Calculated properties

| compound | space group | theory | result |
|---|---|---|---|
| lithium cerium fluoride LiCeF4 | I41/a, #88 | r2SCAN+U | E_form -4.01 eV/atom |
| Sr3Au9Ga2 | Immm | r²SCAN | perceptual lightness L* 84; CIE a* -2; CIE 1976 b* coordinate 5; chroma C* 6 |
| ytterbium manganese fluoride YbMnF5 | C2/c, #15 | r2SCAN+U | effective electron mass along a* 2.7 m₀ |
| intermetallic La2ScPd4Sn3 | P-4m2, #115 | r²SCAN | 400–700 nm absorption cross section per volume of a sphere in water in the small-particle limit 20 μm²/μm³; 700–1350 nm absorption cross section per volume of a sphere in water in the small-particle limit 7.4 μm²/μm³ |